First-principles data

1. bare anatase TiO2(101), C atom (bonded to 3 F and C; one of 2 alike) of intact adsorbed hexafluoroacetylacetone (enol), coverage 0.86 per nm²: r2SCAN+rVV10 (remark: at best metastable, as a reacted form is lower) smallest bond length d(C–F) 1.32 Å, C-F bond length (max) 1.39 Å, length of the C–C bond 1.51 Å, height h above the top non-H atom of the adsorbate-free slab 2.4 Å